{"compound": "rutile tin dioxide", "system": "Ga_Sn, charge 0, spin 1/2, about C2v symmetry, nucleus: Sn with 6 O at 2.02 to 2.19 Å, 2.19 Å from the atom with the most spin, mean of 2 alike", "method": "DD-PBE0 on HSE06 geometries", "remark": "the isotropic part lacks core polarization", "isotropic ¹¹⁹Sn hyperfine coupling a [MHz]": 120, "axial ¹¹⁹Sn hyperfine coupling b (A∥ = a + 2b) [MHz]": 6.29}
{"compound": "alpha-quartz silica", "system": "V_O–Sn_Si pair, charge +1, spin 1/2, about C1 symmetry, nucleus: Sn with 3 O at 1.93 to 1.95 Å, part of the defect and with the most spin", "method": "HSE06", "remark": "this charge is never the stable one; the isotropic part lacks core polarization", "isotropic ¹¹⁹Sn hyperfine coupling a [MHz]": -13109, "axial ¹¹⁹Sn hyperfine coupling b (A∥ = a + 2b) [MHz]": -359}
{"compound": "IGZO", "space_group": "P2/m", "system": "V_In–Sn_In pair, Ga and Zn ordered in rows, charge -1, spin 1/2, on the In site with 6 O at a mean 2.19 Å and the In site with 6 O at a mean 2.19 Å, about C1 symmetry, nucleus: Sn with 6 O at 1.98 to 2.19 Å, part of the defect, 5.31 Å from the atom with the most spin", "method": "PBEsol on HSE06 geometries", "remark": "the isotropic part lacks core polarization", "isotropic ¹¹⁹Sn hyperfine coupling a [MHz]": 6.16, "axial ¹¹⁹Sn hyperfine coupling b (A∥ = a + 2b) [MHz]": -0.15}